DFT results

formula & symmetry & case & theory & result \\
\hline
GaAl$_3$B$_2$As$_6$ & P3m1 & - & rev-vdW-DF2 & calculated widest band gap in the vicinity of the Fermi level 0.221 eV; calculated highest occupied to lowest unoccupied eigenvalue gap 0.221 eV \\
MgTiNi$_4$ & F-43m & copper dopant on a nickel site, 1 out of 16 & DFT (r2SCAN) & density of states within about 0.4 eV of the Fermi energy 0.793 states/eV per atom \\